DFT results

formula	space group	case	method	remark	result
step WF$_{2}$* + H* → WF* + HF* on the Si-terminated (112) facet of the tetragonal phase of WSi$_{2}$	-	-	harmonic transition-state theory on r²SCAN+rVV10//rev-vdW-DF2	the same calculation in rev-vdW-DF2 missed its lab check on barriers; the saddle is only one stage's, and another may be higher; DFT didn't follow the whole path	log10 of the forward rate constant in s⁻¹ (200 °C, per site at unit coverages) -0.8; log10 of the forward rate constant in s⁻¹ (300 °C, per site at unit coverages) 1.6; log10 of the forward rate constant in s⁻¹ (400 °C, per site at unit coverages) 3.3; log10 of the backward rate constant in s⁻¹ (300 °C, per site at unit coverages) 8.2
the gas-phase reaction HfCp(NMe2)3 + NH3 → Hf(NH2)(NMe2)3 + CpH	-	-	CCSD(T)//PBE0-D3(BJ)	not checked against measurements; the barrier from the reactants' complex may be much higher	activation enthalpy at 298 K (one step, from separated reactants) 129.2 kJ/mol
vapor-phase ligand metathesis of TiI₄ with Si₂H₆ giving TiHI₃ and SiH₃SiH₂I	-	-	transition-state theory with Eckart tunneling on CCSD(T)//ωB97X-D3(BJ)	not checked against measurements; its basis overbinds saddles with such heavy atoms, so the barrier is probably too low	log10 of the rate constant in cm³ molecule⁻¹ s⁻¹ (100 °C, high-pressure limit) -29.4; log10 of the rate constant in cm³ molecule⁻¹ s⁻¹ (200 °C, high-pressure limit) -26.3; log10 of the rate constant in cm³ molecule⁻¹ s⁻¹ (300 °C, high-pressure limit) -24.1; log10 of the rate constant in cm³ molecule⁻¹ s⁻¹ (400 °C, high-pressure limit) -22.6
hydrogen-free a-SiOC containing 9 at.% carbon (Si$_{42}$C$_{10}$O$_{64}$ cell)	-	one NH3 molecule, most favorable site in one cell, center to nearest glass atom 2.31 Å before insertion, shortest contact after insertion 2.00 Å for N–Si	PBE0-D3(BJ) on r²SCAN+rVV10 geometries	not checked against measurements; the glass is a bond-switching model; for the intact gas, which may also react with the glass	solution energy (from the free gas, negative if bound) -1.06 eV
orthorhombic ordered Hf$_{0.5}$Zr$_{0.5}$O$_{2}$	Cmmm, no. 65	substitutional phosphorus on the zirconium site, best-case growth conditions for incorporation, μ_P = 0 eV and μ_Zr = -4.17 eV with the elemental standard states as zero	r²SCAN with HSE06 band edges	the host itself is unstable; the chemical potentials are unsure; not checked against measurements	formation energy with Fermi level at valence band top (charge +1) -0.22 eV; formation energy with Fermi level at valence band top (charge 0) 3.49 eV; formation energy with Fermi level at valence band top (charge -1) 6.75 eV; formation energy with Fermi level in mid gap 2.43 eV
bare (111) face of copper	-	reaction [C8H17S]* + Ru(EtCp)2 → EtCp* + [C8H17S]Ru(EtCp) (Ru(EtCp)2 = bis(ethylcyclopentadienyl)ruthenium) at a full inhibitor layer of 1-octanethiol (bound by OctSH → C8H17S* + ½ H2; 6.1 per nm²), surface cell area 1.48 nm², p = 10 Pa	transition-state theory on r²SCAN+rVV10	not checked against measurements; an inhibitor lifts off the surface, over an unknown barrier; from a constrained structure, not a true saddle; the final products' energy is unknown; with estimated vibrations	log10 of the net rate per site in s⁻¹, ignoring competing reactions (150 °C) -98.5; log10 of the net rate per site in s⁻¹, ignoring competing reactions (250 °C) -79.8; log10 of the net rate per site in s⁻¹, ignoring competing reactions (350 °C) -67.1
amorphous Ga-Zn mixed oxide with a molar Ga-to-Zn ratio of 2:1	-	O atom (bonded to 2 Ga and 2 Zn; 2.65 Å from the defect) at interstitial H (charge -1; as H on metal; nearest metals Zn at 1.7 Å, Zn at 1.8 Å, Zn at 1.9 Å, Ga at 3.1 Å and Ga at 3.5 Å)	DFT (r2SCAN)	not checked against measurements; a learned potential made the glass; usually not the lowest form at this charge; includes a lasting rearrangement of the glass; without the cell's charged background, about 0.2 eV higher per unit of positive charge; with the core hole its sign may differ	initial-state O 1s binding-energy shift (relative to its element's mean in the defect-free film) 0.07 eV; initial-state O 1s binding-energy shift (relative to the same atom without the defect) 0.01 eV
AlCl(ads) on Co(0001)	-	A = 0.85 nm²	rev-vdW-DF2	not checked against measurements; at best metastable in rev-vdW-DF2; a forced packing, past saturation	mean adsorption energy per adsorbate (negative if bound) (12.9 per nm²) -1.83 eV
gas-phase GaH$_{3}$(PH$_{3}$) fragmentation yielding GaH$_{3}$ and PH$_{3}$	-	-	r²SCAN-D4//ωB97X-D3(BJ)	not checked against measurements	bond dissociation energy at 0 K 0.57 eV
α-cristobalite SiO$_{2}$ (101) with silanol number α$_{OH}$ = 4.9 nm⁻² (single silanols)	-	Si atom (in C2H7NSi; bonded to H and N, and to O of the surface) of the adsorbed product of the step O-SiH(NMe2)2* + H → O-SiH(NMe2)* + HNMe2 (earlier: SiH(NMe2)3 binds at O-H and loses NMe2 as HNMe2), 0.61 nm⁻² coverage	r²SCAN ΔSCF on r²SCAN+rVV10 geometries	its lab check passed, but had no case like this; the product may have lower forms	core-level Si 2p3/2 binding energy (from the vacuum level of the adsorbate-free surface, calibrated to one measured line) 107.71 eV; core-level Si 2p3/2 binding-energy shift (relative to the substrate's own line) -0.94 eV; initial-state part of the Si 2p3/2 shift (relative to the substrate's own line) -0.72 eV; final-state (screening) part of the Si 2p3/2 shift (relative to the substrate's own line) -0.22 eV
rhombohedral IGZO	R3m, no. 160	substitutional iron on the gallium site, ordered structure, neutral defect, 5 unpaired electrons, defect concentration 1 × 10²⁰ cm⁻³, directionally averaged	PBEsol (partly with r²SCAN force constants) + T-matrix and Boltzmann transport	the same calculation in r2SCAN missed its lab check; leaves out scattering by the defect's spin or reorientation; the real, disordered material conducts heat much less well	lattice thermal conductivity at 300 K (with only the defect's mass change) 23.1 W/(m K); lattice thermal conductivity at 300 K (with only the defect's force-constant change) 23.0 W/(m K)
O atom transfer from adsorbed CH$_{3}$C(O)CHC(CH$_{2}$)O to the Si-terminated NiSi$_{2}$(111) surface, leaving CH$_{3}$C(O)CHCCH$_{2}$*	-	-	RPBE//rev-vdW-DF2	the surface itself rearranges	activation barrier from the adsorbed reactant 0.61 eV
cubic diamond (carbon)	-	substitutional chlorine impurity, best-case growth conditions for incorporation, μ_Cl = -1.2 eV and μ_C = 0.12 eV with the elemental standard states as zero	r²SCAN with HSE06 band edges	not checked against measurements	formation energy with Fermi level at valence band top (charge +1) 13.74 eV; formation energy with Fermi level at valence band top (charge 0) 16.37 eV; formation energy with Fermi level at valence band top (charge -1) 20.12 eV; formation energy with Fermi level at valence band top (charge -2) 25.36 eV; formation energy with Fermi level in mid gap 16.37 eV
H loss from cyclo[C(CHCH)CHCHCHCHCH]* to the surface, giving cyclo[C(CHCH)CCHCHCHCH]* + H*, on Mo(321)	-	-	RPBE//rev-vdW-DF2	-	activation barrier from the adsorbed reactant 1.14 eV
isolated neutral Cu–Ag diatomic system	-	lowest-energy state found, with respect to the isolated atoms	scalar-relativistic PBE0	not checked against measurements	interaction energy (0.3 Å apart) 8561.2 eV; interaction energy (0.35 Å apart) 5748.4 eV; interaction energy (0.4 Å apart) 3991.4 eV; interaction energy (0.45 Å apart) 2875.5 eV; interaction energy (0.5 Å apart) 2081.5 eV; interaction energy (0.6 Å apart) 1085.7 eV
an isolated pair of neutral Se and Te atoms	-	lowest electronic state found, classical scattering by the repulsive part of the potential, by centre-of-mass energy	scalar-relativistic CCSD(T)	not checked against measurements	momentum-transfer cross section (at 100 eV) 5.04 Å²; momentum-transfer cross section (at 300 eV) 3.15 Å²
ethanethiol on the clean W(110) surface	-	adsorbed as the whole molecule, 0.88 per square nanometre	r²SCAN+rVV10	at best metastable, as a reacted form is lower in r2SCAN+rVV10	deformation energy of the surface 0.11 eV; deformation energy of the adsorbate 0.03 eV; interaction energy of the deformed adsorbate and surface -2.16 eV; nonlocal dispersion term of the adsorption energy -0.40 eV
gas-phase dissociative ionization e⁻ + InF3(thf) → InF2(thf)⁺ + F + 2 e⁻	-	thf: tetrahydrofuran	ωB97M-V//ωB97X-D3(BJ)	not checked against measurements	thermochemical threshold energy at 0 K 11.96 eV
t-Hf$_{0.5}$Zr$_{0.5}$O$_{2}$:Lu (P42/nmc) with 6.25% Lu on the cation sublattice and 1.56% charge-compensating V_O on the O sublattice	-	ε$_{xx}$ = ε$_{yy}$ = +2% referred to the polar phase's (001) plane, this phase's own lowest-energy orientation, one SQS realization, Hf$_{15}$Zr$_{15}$Lu$_{2}$O$_{63}$	r²SCAN+rVV10	the tetragonal cell is distorted, and is tetragonal only on average	effective coordination number of O 3.3; mean bond length of O 2.129 Å
the gas-phase ligand exchange VOCl3 + Al(CH3)3 → VO(CH3)Cl2 + Al(CH3)2Cl	-	-	transition-state theory with Eckart tunneling on CCSD(T)//ωB97X-D3(BJ)	not checked against measurements; overstated, as the saddle lies below the reactants; its basis overbinds saddles with such heavy atoms, so the barrier is probably too low	log10 of the rate constant in cm³ molecule⁻¹ s⁻¹ (100 °C, high-pressure limit) -13.1; log10 of the rate constant in cm³ molecule⁻¹ s⁻¹ (200 °C, high-pressure limit) -13.6; log10 of the rate constant in cm³ molecule⁻¹ s⁻¹ (300 °C, high-pressure limit) -13.9; log10 of the rate constant in cm³ molecule⁻¹ s⁻¹ (400 °C, high-pressure limit) -14.1
regular Al-O bond near the interface of Al2O3 on cation-terminated In0.5Ga0.5As(001)	-	1.3 Å into the amorphous Al2O3 from interface 1, the upper cation-terminated (001) face of In0.5Ga0.5As against Al2O3, total charge 0, reaction: among the atoms of Al-O + H2, a step that breaks Ga-O, O-Al, O-Al and H-H and forms Ga-H, In-O and O-H	r²SCAN+rVV10	one path at one site in one model; a more direct path may be much lower; the start differs between HSE06 and r2SCAN; not checked against measurements	forward barrier 1.79 eV
one Co atom on free-standing pristine monolayer 1H-NbS2	-	-	RPBE on rev-vdW-DF2 geometries	not checked against measurements; assumes that the spin changes freely	barrier to pass through the sheet from where it lands 2.15 eV
gaseous ZrMeF⁻	-	doublet, anion of: fluoro(methyl)zirconium	ωB97X-D3(BJ)	-	zero-point energy 0.921 eV; lowest harmonic wavenumber 89 cm-1; highest harmonic wavenumber 3098 cm-1
gaseous SeO2(OH)2	-	name: dihydroxodioxoselenium	PBE0-D3(BJ)//ωB97X-D3(BJ)	not checked against measurements	vertical ionization energy 11.85 eV; adiabatic ionization energy 11.15 eV; vertical electron affinity 0.21 eV; adiabatic electron affinity 1.81 eV; anion vertical detachment energy 3.78 eV